Simulation summary

B3LYP-D4/C-PCM gives the second transition state in the aqueous cleavage of the Si-O bond of Si(OH)2F-OSiH3 (a cluster model of SiO2) by NH3 (3 further explicit waters, etchant at 1 mol/L, associative path; at this point: Si-O forms) a Si-O distance (bond to the leaving group) of 1.715 Å, a magnitude of the imaginary frequency of 55 cm-1, a Si-O distance (forming bond) of 2.982 Å and an angle between the forming bond and the bond to the leaving group of 82 degrees. B3LYP-D4/C-PCM gives the second transition state in the aqueous cleavage of the Si-O bond of Si(OH)3-OB(OH)3⁻ (a cluster model of borosilicate glass) by HF (3 further explicit waters, etchant at 1 mol/L, associative path; at this point: Si-O breaks) a Si-O distance (bond to the leaving group) of 2.215 Å and a magnitude of the imaginary frequency of 153 cm-1. ωB97X-D3(BJ) gives the transition state of the gas-phase silylation Ru(acac)2(CO)2 + Si2H6 → Ru(SiH3)(acac)(CO)2 + SiH3OC(CH3)(CHC(CH3)(O)) (singlet path; acac: acetylacetonate) a Si-O distance (forming bond) of 2.56 Å and a Si-O Mayer bond order (forming bond) of 0.04. B3LYP-D4/C-PCM predicts that the fourth transition state in the aqueous cleavage of the Si-O bond of Si(OH)F2-OSiH3 (a cluster model of SiO2) by water (3 further explicit waters, in pure water, associative path; at this point: Si-O breaks) has a Si-O distance (bond to the leaving group) of 2.240 Å and a magnitude of the imaginary frequency of 145 cm-1. B3LYP-D4/C-PCM gives the intermediate for Si-O bond breaking in wet etching of SiO2 by aqueous NH2O⁻ (cluster model Si(OH)3-OSiH3) (3 further explicit waters, etchant at 1 mol/L, associative path; at this point: adduct) a Si-O distance (bond to the leaving group) of 1.742 Å. B3LYP-D4/C-PCM predicts that the first transition state in the aqueous cleavage of the Si-O bond of Si(CH2NH2)(OH)2-OSiH3 (a cluster model of a low-k film or a silane's monolayer) by water (3 further explicit waters, in pure water, associative path; at this point: Si-O forms and H transfer) has a Si-O distance (bond to the leaving group) of 1.667 Å, a magnitude of the imaginary frequency of 167 cm-1, a Si-O distance (forming bond) of 2.408 Å and an angle between the forming bond and the bond to the leaving group of 176 degrees. B3LYP-D4/C-PCM predicts that the second intermediate in the aqueous cleavage of the Si-O bond of SiF3-OSi(OSiH3)3 (a cluster model of SiO2) by acid hydrolysis with H3O⁺ (3 further explicit waters, etchant at 1 mol/L, associative path; at this point: adduct) has a Si-O distance (bond to the leaving group) of 1.650 Å. B3LYP-D4/C-PCM predicts that the second intermediate in the aqueous cleavage of the Si-O bond of Si(CH=CH2)(OH)2-OSiH3 (a cluster model of a low-k film or a silane's monolayer) by water (helped by H3PO4) (3 further explicit waters, etchant at 1 mol/L, associative path; at this point: adduct) has a Si-O distance (bond to the leaving group) of 1.844 Å. B3LYP-D4/C-PCM gives the sixth transition state in the aqueous cleavage of the Si-O bond of Si(NH2)3-OSiH3 (a cluster model of silicon oxynitride) by HF with H3O⁺ (3 further explicit waters, etchant at 1 mol/L, its parts already together, associative path; at this point: Si-O breaks) a Si-O distance (bond to the leaving group) of 2.815 Å and a magnitude of the imaginary frequency of 62 cm-1. ωB97X-D3(BJ) predicts that gaseous Si(OEt)4 (name: tetraethoxysilane (TEOS)) has a Si-O distance (center to ligand) of 1.630 Å, a smallest O-Si-O angle of 106 degrees and a largest O-Si-O angle of 116 degrees. B3LYP-D4/C-PCM gives the second transition state in the aqueous cleavage of the Si-O bond of Si(OH)3-OSiF3 (a cluster model of SiO2) by water (3 further explicit waters, in pure water, associative path; at this point: H transfer) a Si-O distance (bond to the leaving group) of 1.792 Å and a magnitude of the imaginary frequency of 487 cm-1. B3LYP-D4/C-PCM gives the third transition state in the aqueous cleavage of the Si-O bond of Si(OH)3-OPO(OH)2 (a cluster model of phosphosilicate glass) by water (3 further explicit waters, in pure water, associative path; at this point: Si-O breaks) a Si-O distance (bond to the leaving group) of 2.186 Å and a magnitude of the imaginary frequency of 134 cm-1.